Calculated properties

r2SCAN run on scandium molybdenum nitride Sc3Mo4N8 [P63/mmc, no. 194] finished: energy of formation = -1.27 eV/atom
r²SCAN+U run on lanthanum nickel aluminum oxide La3NiAlO7 [P63, no. 173] finished: density = 6.16 g/cm³, energy above competing phases = 33 meV/atom
r2SCAN run on La-Ni compound La2Ni3 [Cmcm, no. 63] finished: theoretical band gap = 0.00 eV
r2SCAN run on sodium scandium zirconium sulfide Na3Sc8Zr3S16 [R3m, no. 160], (0001)-oriented surface finished: surface energy = 0.50 J/m2
r2SCAN run on platinum boride Pt4B [P4/nmm, no. 129] finished: energy of formation = -0.13 eV/atom
r2SCAN run on zinc palladium selenide ZnPdSe2 [P42/mmc, no. 131] finished: volume = 22.4 Å³/atom
r2SCAN run on Pt-Tl-Ga compound Pt3Tl2Ga [P6/mmm, no. 191] finished: volume = 20.4 Å³/atom
r²SCAN+rVV10, averaged at 300 K run on scandium tellurate [P321, no. 150] finished: mean hole mass = 10.41 mₑ
r2SCAN run on Nd5NSe4 [C2/m, no. 12] finished: bulk modulus = 81 GPa
r2SCAN run on EuCuSnGe24Si32P5 [P1, no. 1] finished: bulk modulus = 79 GPa
r2SCAN run on lanthanum aluminum nitride LaAlN2 [Pnma, no. 62] finished: bulk modulus = 132 GPa
HSE06 run on Ag2CuPO4 [P1, no. 1] finished: energy of formation = -1.19 eV/atom
r2SCAN run on RuAsSe [P21/c] finished: energy of formation = -0.48 eV/atom
r²SCAN+rVV10 run on CdBe4Te5 [I-4], (210) surface finished: surface energy = 0.51 J/m2
r²SCAN+rVV10 run on barium strontium silicide BaSrSi4 [Pnma, no. 62] finished: shear modulus = 26 GPa, Young's modulus = 63 GPa
r2SCAN run on niobium nitride Nb5N6 [P63/mcm, no. 193], (20-23)-oriented surface finished: surface energy = 2.20 J/m2